Computed values

At the HSE06 on r²SCAN geometries level, an O atom (bonded to 3 Ga at 1.85 to 2.02 Å) in amorphous phase of InGaZnO4 (270 K/ps quench) (quenched structure 4, no defects) (remark: such values missed their lab check; a learned potential made the glass) shows a ¹⁷O quadrupole coupling constant (C_Q) of 4.70 MHz.
At the LAK on r²SCAN geometries level, an O atom (bonded to 3 In and 1 Zn; 3.59 Å from the defect) at interstitial H (charge +1; as a hydroxyl; nearest metals In at 2.5 Å, In at 2.6 Å, Zn at 2.8 Å, In at 3.1 Å and Ga at 3.3 Å) in amorphous indium gallium zinc oxide with an atomic ratio of In:Ga:Zn = 10:1:1 (remark: such values missed their lab check; a learned potential made the glass) shows a ¹⁷O quadrupole coupling constant (C_Q) of 2.73 MHz.